* clean (111) surface of iridium, surface Ir atom (bonded to 9 Ir, and to Zr of the adsorbate; level with the adsorbate-free surface's top heavy atom; one of 2 alike) beside intact adsorbed Zr(NMe2)4, coverage 0.98 per nm²: r²SCAN+rVV10 Ir-Ir bond length (min) 2.67 Å, d_max(Ir–Ir) 2.78 Å, d(Ir–Zr_ads) 2.87 Å